the reaction CH3CH2OH* → CH3CHOH* + H* on Co(0001)
functional: harmonic transition-state theory on rev-vdW-DF2
remark: this method missed its lab check on barriers
log10(k1/s⁻¹), forward step, T = 200 °C: 4.9
log10(k1/s⁻¹), forward step, T = 300 °C: 6.1
log10(k1/s⁻¹), forward step, T = 400 °C: 7.0
log10 of the reverse rate coefficient in s⁻¹ per surface site at 300 °C, for unit coverages of the reacting species: 6.9
log10 of the probability of reaction per surface impingement from the gas at 300 °C: -4.9